Calculated properties

Compound  System  Functional  Quadrupole coupling eQVzz/h of ⁶⁹Ga [MHz]  Net spin on the atom (in its Voronoi cell) [electrons]
hexagonal GaN  point defect Hg_Ga, charge +1, spin 1, about Cs symmetry, nucleus: Ga with 4 N at 1.93 to 1.95 Å, 1.95 Å from the atom with the most spin, mean of 3 alike  DD-PBE0 on HSE06 geometries  13.6  -0.004